rev-vdW-DF2//r2SCAN+rVV10 predicts that the reaction InMe3 → InMe2* + Me* (InMe3 = trimethylindium) at a full inhibitor layer of aniline (bound by aniline → C6H6N* + ½ H2; 4.5 per nm²) on clean (100) surface of TiN (in-plane cell area 1.78 nm²) (remark: not checked against measurements) has a reaction energy with the products still adsorbed, referenced to the separated reactants of 1.95 eV.

HSE06-D3(BJ)//r2SCAN+rVV10 gives the reaction O-H* + HfCl4 → O-HfCl3* + HCl at a full inhibitor layer of 1,2-ethanedithiol (bound by ethanedithiol + OH* → C2H5S2* + H2O; 3.3 per nm²), less one molecule per cell, on amorphous HfO2 with 6.7×10¹⁴ OH/cm² (in-plane cell area 1.19 nm²) (remark: not checked against measurements; one patch of a glass that a learned potential made) a net reaction energy with reactants and products at infinite separation of -0.82 eV.

rev-vdW-DF2//r2SCAN+rVV10 gives the reaction [C2H3O2]* + Ru(acac)2(CO)2 → [C2H3O2]Ru(acac)2(CO)* + CO (Ru(acac)2(CO)2 = bis(acetylacetonato)dicarbonylruthenium) at a full inhibitor layer of acetic acid (bound by AcOH → C2H3O2* + ½ H2; 7.6 per nm²), less one molecule per cell, on clean (0001) facet of Ru (in-plane cell area 1.57 nm²) (remark: not checked against measurements) a reaction energy with the products still adsorbed, referenced to the separated reactants of 1.27 eV.

HSE06-D3(BJ)//r2SCAN+rVV10 gives the reaction [C2H3O2]* + CoCp(CO)2 → [C2H3O2]Co(C5H5)(CO)* + CO (CoCp(CO)2 = dicarbonyl(cyclopentadienyl)cobalt) at a full inhibitor layer of acetic acid (bound by AcOH + OH* → C2H3O2* + H2O; 3.4 per nm²), less one molecule per cell, on amorphous SiO2 with 4.1×10¹⁴ OH/cm² (in-plane cell area 1.45 nm²) (remark: not checked against measurements; one patch of a glass that a learned potential made; the slab has a lower form) a reaction energy with the products still adsorbed, referenced to the separated reactants of 0.86 eV.

rev-vdW-DF2//r2SCAN+rVV10 predicts that the reaction Ru(EtCp)2 → C14H17Ru* + H* (by C-H scission; Ru(EtCp)2 = bis(ethylcyclopentadienyl)ruthenium) at a full inhibitor layer of butyl(dimethylamino)dimethylsilane (bound by SiMe2(nBu)(NMe2) → SiC8H20N* + ½ H2; 1.3 per nm²) on clean (111) facet of Cu (in-plane cell area 1.48 nm²) (remark: not checked against measurements) has a reaction energy with the products still adsorbed, referenced to the separated reactants of 0.05 eV.